Calculated properties

compound  system  theory  remark  reaction energy for dissociation at 0 K [eV]
the gas-phase dissociation W(CO)4(PF3)⁺ → W(CO)4 + PF3⁺  -  ωB97M-V//ωB97X-D3(BJ)  not checked against measurements; far from the other functionals  5.20
the gas-phase dissociation Zr(NEtMe)3⁺ (rearranged) → Zr(NEtMe)2 + NEtMe⁺ (rearranged)  -  ωB97M-V//ωB97X-D3(BJ)  not checked against measurements; a ground state's spin is unsure; spin-contaminated  4.24
gas-phase dissociation SnCl2(OMe)⁺ → SnCl2 + OCH3⁺ (rearranged)  -  ωB97M-V//ωB97X-D3(BJ)  not checked against measurements  0.11
gas-phase dissociation Ti(MeCp)I3⁻ → TiI3 + MeCp⁻  -  ωB97M-V//ωB97X-D3(BJ)  not checked against measurements; far from the other functionals  4.45
the gas-phase dissociation PtH⁻ → Pt + H⁻  -  ωB97M-V//ωB97X-D3(BJ)  not checked against measurements; unsure, as CCSD(T) disagrees; includes a large, rough spin-orbit shift; a ground state's spin is unsure  3.76
gas-phase dissociation AcOEt⁻ (in loosely held pieces) → CH3CHOC(O)CH3 + H⁻  parent molecule: ethyl acetate  ωB97M-V//ωB97X-D3(BJ)  not checked against measurements; the ion is at best metastable  2.99
the gas-phase dissociation RuH(CO)4⁻ → Ru(CO)4 + H⁻  -  ωB97M-V//ωB97X-D3(BJ)  not checked against measurements  4.07
gas-phase dissociation SiCpCl2⁺ → SiCl2⁺ + Cp  -  ωB97M-V//ωB97X-D3(BJ)  not checked against measurements  4.37